[r2SCAN on r2SCAN+rVV10 geometries] 4H-SiC(0001):OH (all top Si atoms singly terminated), F atom (in F5W; bonded to W; accepting an H bond from O; one of 4 alike) of the adsorbed product of the step O-H* + WF6 → O-WF5* + HF, 1.02 nm⁻² coverage (remark: an idealized termination; the product may have lower forms; less sure, as electrons probably drifted into a level that the hole pulls down): Bader charge on F in the core-hole state, including the charge of the hole = 0.03 e, ΔN_Bader of the adsorbate (core-hole state minus ground state, overestimates charge transfer) = 0.23
[PBEsol] amorphous SiO2 with 2.1 OSiMe3 and 2.1 OH per nm², band of the rock of CH3 bonded to Si (the 3rd highest in wavenumber of 3 such; 4 modes per cell), 1.5 nm² cell (remark: not checked against measurements; one small patch, and a learned potential made the glass): absolute IR intensity A per cell (E-field perpendicular to the surface) = 1.6 km/mol
[r²SCAN] rhodium monosilicide (No. 62), P_i, alternative low-energy site, P kicks out a host Si atom and occupies its site, coordinated by 6 Rh and 1 Si, 0.21 Å from the nearest ideal Si position, with host Si displaced off-lattice (remark: not checked against measurements; the lowest interstitial has a host atom off its site, which may take a high barrier to reach): ΔE without ZPE vs. the lowest-energy r2SCAN site (P next to 6 Rh and 2 Si, host Si off-lattice) = 0.14 eV
[rev-vdW-DF2] Si-terminated ZrSi2(021) with one Zr atom 4.6 Å below the surface replaced by Rh, c < a < b setting (remark: this method missed its lab check on pure metals): substitutional energy of Rh at the Zr site (μ_Rh and μ_Zr from the pure solids) = 2.45 eV